O vacancy with two H inside, in amorphous InGaZnO (cation ratio In:Ga:Zn = 1:3:2), averaged over sites
functional: DD-PBE0 + transition-state theory with r2SCAN prefactors
remark: a learned potential made the glass; not checked against measurements
log₁₀(k/s⁻¹), 2 M–H → M–H + hydroxyl via the lowest barrier, charge state 0, 100 °C: -5.6
log₁₀(k/s⁻¹), 2 M–H → M–H + hydroxyl via the lowest barrier, charge state 0, 250 °C: -0.1
log₁₀(k/s⁻¹), 2 M–H → M–H + hydroxyl via the lowest barrier, charge state 0, 400 °C: 3.0

O-vacancy defect in amorphous InGaZnO4, averaged over sites
functional: HISS + transition-state theory with r2SCAN prefactors
remark: a learned potential made the glass; not checked against measurements
log10 of the vacancy hop rate (s⁻¹), lowest-barrier hop, charge state +2, 100 °C: 3.6
log10 of the vacancy hop rate (s⁻¹), lowest-barrier hop, charge state +2, 250 °C: 6.3
log10 of the vacancy hop rate (s⁻¹), lowest-barrier hop, charge state +2, 400 °C: 7.9

H_i defect in amorphous In-Ga-Zn oxide, cation ratio In:Ga:Zn = 2:3:1, averaged over sites
functional: r2SCAN + transition-state theory
remark: a learned potential made the glass; not checked against measurements
common logarithm of the proton jump frequency in s⁻¹ from one O to another over the lowest barrier, charge state +1, at 100 °C: 5.8
common logarithm of the proton jump frequency in s⁻¹ from one O to another over the lowest barrier, charge state +1, at 250 °C: 7.8
common logarithm of the proton jump frequency in s⁻¹ from one O to another over the lowest barrier, charge state +1, at 400 °C: 8.9

interstitial H in amorphous In-Ga-Zn oxide (In:Ga:Zn = 1:1:2), mean over sites
functional: HSE06 + transition-state theory with r2SCAN prefactors
remark: a learned potential made the glass; not checked against measurements; only 11 of 32 sites gave a value; in r2SCAN it would probably ionise first at some sites; a larger cell would probably lower r2SCAN's barrier at most sites
lg(k/s⁻¹) at 100 °C of the lowest-barrier reaction turning metal-bound H into hydroxyl, q = -1: -2.6
lg(k/s⁻¹) at 250 °C of the lowest-barrier reaction turning metal-bound H into hydroxyl, q = -1: 1.9
lg(k/s⁻¹) at 400 °C of the lowest-barrier reaction turning metal-bound H into hydroxyl, q = -1: 4.5

O-vacancy defect in an a-Ga-Zn-O film composition of Ga:Zn = 1:2 (atomic), averaged over sites
functional: r2SCAN + transition-state theory
remark: a learned potential made the glass; not checked against measurements
log10 of the vacancy hop rate (s⁻¹), lowest-barrier hop, charge state +2, 100 °C: 3.4
log10 of the vacancy hop rate (s⁻¹), lowest-barrier hop, charge state +2, 250 °C: 6.2
log10 of the vacancy hop rate (s⁻¹), lowest-barrier hop, charge state +2, 400 °C: 7.8

H_i defect in amorphous In-Ga-Zn oxide, cation ratio In:Ga:Zn = 4:2:3, averaged over sites
functional: HSE06 + transition-state theory with r2SCAN prefactors
remark: a learned potential made the glass; not checked against measurements; only 10 of 24 sites gave a value; a larger cell would probably lower r2SCAN's barrier at most sites
lg(k/s⁻¹) at 100 °C of the lowest-barrier reaction turning metal-bound H into hydroxyl, q = -1: -1.3
lg(k/s⁻¹) at 250 °C of the lowest-barrier reaction turning metal-bound H into hydroxyl, q = -1: 2.9
lg(k/s⁻¹) at 400 °C of the lowest-barrier reaction turning metal-bound H into hydroxyl, q = -1: 5.2

interstitial H in amorphous In-Ga-Zn oxide (In:Ga:Zn = 1:3:6), mean over sites
functional: HSE06 + transition-state theory with r2SCAN prefactors
remark: a learned potential made the glass; not checked against measurements; only 15 of 32 sites gave a value; a larger cell would probably lower r2SCAN's barrier at most sites
lg(k/s⁻¹) at 100 °C of the lowest-barrier reaction turning metal-bound H into hydroxyl, q = -1: -2.2
lg(k/s⁻¹) at 250 °C of the lowest-barrier reaction turning metal-bound H into hydroxyl, q = -1: 2.1
lg(k/s⁻¹) at 400 °C of the lowest-barrier reaction turning metal-bound H into hydroxyl, q = -1: 4.6

H_O in a-GaZnO (Ga:Zn = 2:1), averaged over sites
functional: HSE06 (relaxed in HSE06) + transition-state theory with r2SCAN prefactors
remark: a learned potential made the glass; not checked against measurements
log10 rate constant (s⁻¹) at 100 °C for M–H → M′–H transfer over the lowest barrier, q = +1: -11.7
log10 rate constant (s⁻¹) at 250 °C for M–H → M′–H transfer over the lowest barrier, q = +1: -4.5
log10 rate constant (s⁻¹) at 400 °C for M–H → M′–H transfer over the lowest barrier, q = +1: -0.6

O vacancy with two H inside, in amorphous InGaZnO (cation ratio In:Ga:Zn = 2:1:3), averaged over sites
functional: HISS + transition-state theory with r2SCAN prefactors
remark: a learned potential made the glass; not checked against measurements; a larger cell would probably lower r2SCAN's barrier at some sites
log₁₀(k/s⁻¹), 2 M–H → M–H + hydroxyl via the lowest barrier, charge state 0, 100 °C: -3.4
log₁₀(k/s⁻¹), 2 M–H → M–H + hydroxyl via the lowest barrier, charge state 0, 250 °C: 1.3
log₁₀(k/s⁻¹), 2 M–H → M–H + hydroxyl via the lowest barrier, charge state 0, 400 °C: 3.9

V_O defect in amorphous In-Ga-Zn oxide, In/Ga/Zn = 3/1/1, averaged over sites
functional: HSE06 (relaxed in HSE06) + transition-state theory with r2SCAN prefactors
remark: a learned potential made the glass; not checked against measurements
log10 of the vacancy hop rate (s⁻¹), lowest-barrier hop, charge state +2, 100 °C: 5.3
log10 of the vacancy hop rate (s⁻¹), lowest-barrier hop, charge state +2, 250 °C: 7.4
log10 of the vacancy hop rate (s⁻¹), lowest-barrier hop, charge state +2, 400 °C: 8.7

O vacancy with two H inside, in amorphous InGaZnO (cation ratio In:Ga:Zn = 5:1:3), averaged over sites
functional: HSE06 (relaxed in HSE06) + transition-state theory with r2SCAN prefactors
remark: a learned potential made the glass; not checked against measurements; a larger cell would probably lower r2SCAN's barrier at most sites
log₁₀(k/s⁻¹), 2 M–H → M–H + hydroxyl via the lowest barrier, charge state 0, 100 °C: -4.4
log₁₀(k/s⁻¹), 2 M–H → M–H + hydroxyl via the lowest barrier, charge state 0, 250 °C: 0.6
log₁₀(k/s⁻¹), 2 M–H → M–H + hydroxyl via the lowest barrier, charge state 0, 400 °C: 3.4

interstitial H2 molecule in Ga2O3 (amorphous), averaged over sites neighbouring voids
functional: r2SCAN + transition-state theory
remark: a learned potential made the glass; not checked against measurements
log10 of the rate per second for H2 converting to one H on a metal site and a hydroxyl, lowest-barrier path, charge 0, at 100 °C: 0.2
log10 of the rate per second for H2 converting to one H on a metal site and a hydroxyl, lowest-barrier path, charge 0, at 250 °C: 3.5
log10 of the rate per second for H2 converting to one H on a metal site and a hydroxyl, lowest-barrier path, charge 0, at 400 °C: 5.3

O-vacancy defect in an a-In-Ga-O film composition of In:Ga = 1:5 (atomic), averaged over sites
functional: DD-PBE0 + transition-state theory with r2SCAN prefactors
remark: a learned potential made the glass; not checked against measurements; only 12 of 32 sites gave a value; in r2SCAN it would probably ionise first at most sites; a larger cell would probably lower r2SCAN's barrier at most sites
log10 of the vacancy hop rate (s⁻¹), lowest-barrier hop, charge state 0, 100 °C: -15.0
log10 of the vacancy hop rate (s⁻¹), lowest-barrier hop, charge state 0, 250 °C: -6.6
log10 of the vacancy hop rate (s⁻¹), lowest-barrier hop, charge state 0, 400 °C: -1.9

V_O defect in amorphous In-Ga-Zn oxide, In/Ga/Zn = 3/1/2, averaged over sites
functional: HSE06 + transition-state theory with r2SCAN prefactors
remark: a learned potential made the glass; not checked against measurements
log10 of the vacancy hop rate (s⁻¹), lowest-barrier hop, charge state +2, 100 °C: 4.1
log10 of the vacancy hop rate (s⁻¹), lowest-barrier hop, charge state +2, 250 °C: 6.6
log10 of the vacancy hop rate (s⁻¹), lowest-barrier hop, charge state +2, 400 °C: 8.0

O vacancy holding two H in amorphous Ga-Zn oxide (Ga:Zn = 5:1), averaged over sites
functional: DD-PBE0 + transition-state theory with r2SCAN prefactors
remark: a learned potential made the glass; not checked against measurements
log₁₀(k/s⁻¹), 2 M–H → M–H + hydroxyl via the lowest barrier, charge state 0, 100 °C: -6.3
log₁₀(k/s⁻¹), 2 M–H → M–H + hydroxyl via the lowest barrier, charge state 0, 250 °C: -0.7
log₁₀(k/s⁻¹), 2 M–H → M–H + hydroxyl via the lowest barrier, charge state 0, 400 °C: 2.4

an interstitial H2 molecule in amorphous In-Ga-Zn oxide (In:Ga:Zn = 1:1:4), mean over sites beside voids
functional: HSE06 + transition-state theory with r2SCAN prefactors
remark: a learned potential made the glass; not checked against measurements
log10 of the lowest-barrier hop rate per second for H2 migration, charge 0, at 100 °C: 0.0
log10 of the lowest-barrier hop rate per second for H2 migration, charge 0, at 250 °C: 3.5
log10 of the lowest-barrier hop rate per second for H2 migration, charge 0, at 400 °C: 5.4

H_O in a-InGaO (In:Ga = 2:1), averaged over sites
functional: HSE06 (relaxed in HSE06) + transition-state theory with r2SCAN prefactors
remark: a learned potential made the glass; not checked against measurements; in r2SCAN it would probably ionise first at some sites
lg(k/s⁻¹) at 100 °C of the lowest-barrier reaction turning metal-bound H into hydroxyl, q = +1: -2.6
lg(k/s⁻¹) at 250 °C of the lowest-barrier reaction turning metal-bound H into hydroxyl, q = +1: 1.9
lg(k/s⁻¹) at 400 °C of the lowest-barrier reaction turning metal-bound H into hydroxyl, q = +1: 4.5

H_i defect in amorphous In-Ga-Zn oxide, cation ratio In:Ga:Zn = 2:1:1, averaged over sites
functional: HISS + transition-state theory with r2SCAN prefactors
remark: a learned potential made the glass; not checked against measurements; only 8 of 32 sites gave a value; in r2SCAN it would probably ionise first at some sites; a larger cell would probably lower r2SCAN's barrier at most sites
lg(k/s⁻¹) at 100 °C of the lowest-barrier reaction turning metal-bound H into hydroxyl, q = -1: -3.8
lg(k/s⁻¹) at 250 °C of the lowest-barrier reaction turning metal-bound H into hydroxyl, q = -1: 1.0
lg(k/s⁻¹) at 400 °C of the lowest-barrier reaction turning metal-bound H into hydroxyl, q = -1: 3.8

O vacancy with two H inside, in amorphous InGaZnO (cation ratio In:Ga:Zn = 1:2:1), averaged over sites
functional: r2SCAN + transition-state theory
remark: a learned potential made the glass; not checked against measurements
log10 rate constant (s⁻¹) at 100 °C for M–H → M′–H transfer over the lowest barrier, q = 0: 4.4
log10 rate constant (s⁻¹) at 250 °C for M–H → M′–H transfer over the lowest barrier, q = 0: 6.8
log10 rate constant (s⁻¹) at 400 °C for M–H → M′–H transfer over the lowest barrier, q = 0: 8.1